Si on Hf's site near the interface of monoclinic HfO2(001) on amorphous SiO2, interface 1 + 3.9 Å into m-HfO2, 7 oxygen neighbours; DFT (r2SCAN) (remark: one site in one model; a metastable level in HSE06; includes a wider rearrangement of the stack; the same calculation in HSE06 missed its lab check); transition level above valence band of monoclinic HfO2 (+1/0): 0.78 eV